## chalcopyrite zinc germanium diarsenide (I-42d), Zn-site Rh (Rh_Zn), 1 out of 8
GGA-PBEsol results
remark: doubtful
substitution energy: 0.72 eV

## ScFeCo2Sb2 (Pmn2_1), Co-site Cu (Cu_Co) (next to 1 Fe, 4 Sb and 3 Sc), 1 out of 8
GGA-PBEsol results
substitution energy: 0.40 eV

## Zr2CoNiSb2 (Fdd2), Co-site Pt (Pt_Co), 1 out of 4
AM05 results
remark: doubtful: it includes the strain energy of another functional's geometry
substitution energy: 0.17 eV

## Sr4PdZn3 (Pmm2), Zn-site Al (Al_Zn) (site 3 of 3), 1 out of 12
HSE results
remark: doubtful: it includes the strain energy of another functional's geometry
substitution energy: 0.05 eV

## monoclinic Ga2S3 (Cc), Be substituting for Ga (site 2 of 2), 1 in 12
r2SCAN+D3(BJ)-ATM results
remark: doubtful: it includes the strain energy of another functional's geometry
substitution energy: 0.58 eV

## Cu2HfS2Se (P-1), P substituting for Se, 1 in 4
HSE results
remark: doubtful: it includes the strain energy of another functional's geometry
substitution energy: 1.59 eV

## MgZnSSe (Cm), Li substituting for Zn (site 1 of 3), 1 in 9
r2SCAN+rVV10 results
substitution energy: 0.55 eV

## WP4 (C2/c), P-site As (As_P) (next to 2 P and 2 W), 1 out of 24
PET-MAD-S 1.6 (machine-learned potential) results
substitution energy: 0.63 eV

## Mg3Cd2HgS6 (P3m1), Ga substituting for Hg, 1 in 4
GGA-PBEsol results
substitution energy: -0.30 eV

## Cd3Zn3Se5Te (Cm), Cd-site Al (Al_Cd) (site 2 of 3), 1 out of 9
BEEF-vdW results
remark: doubtful: it includes the strain energy of another functional's geometry
substitution energy: 0.32 eV

## Bi4STe5 (P1), Sb substituting for Te (site 5 of 5), 1 in 15
rev-vdW-DF2 results
remark: doubtful: it includes the strain energy of another functional's geometry
substitution energy: 0.87 eV

## YZr2Zn9 (C2/m), Zr-site Ta (Ta_Zr), 1 out of 6
r2SCAN+SOC results
remark: doubtful: it includes the strain energy of another functional's geometry
substitution energy: 0.89 eV